Simulation summary

Within B3LYP-D4/C-PCM with no outer waters, aqueous [Ge(C2O4)(OH)4]²⁻ (octahedral, singlet, ligand bound by 2 carboxyl O; ligand, in any protonation state: oxalate) is found to have a length of the bond between Ge and the carboxyl O of the ligand of 2.045 Å, a min. bond length (Ge-OH) of 1.861 Å and a longest Ge–O(hydroxide) bond length of 1.873 Å.
the water-solvated [Ge(C<sub>3</sub>H<sub>3</sub>O<sub>4</sub>)(OH)<sub>3</sub>] complex (tetrahedral, singlet, ligand bound by 1 carboxyl O, protonated at carboxyl O; ligand, in any protonation state: malonate) was studied in B3LYP-D4/C-PCM with no outer waters, where its length of the bond between Ge and the carboxyl O of the ligand equals 1.833 Å, its min. bond length (Ge-OH) equals 1.757 Å and its longest Ge–O(hydroxide) bond length equals 1.766 Å.
[Ge(C<sub>2</sub>H<sub>3</sub>O<sub>2</sub>)(OH)<sub>5</sub>]²⁻(aq) (octahedral, singlet, ligand bound by 1 carboxyl O; ligand, in any protonation state: acetate) was studied in B3LYP-D4/C-PCM with no outer waters, where its length of the bond between Ge and the carboxyl O of the ligand equals 2.187 Å, its min. bond length (Ge-OH) equals 1.880 Å and its longest Ge–O(hydroxide) bond length equals 1.900 Å.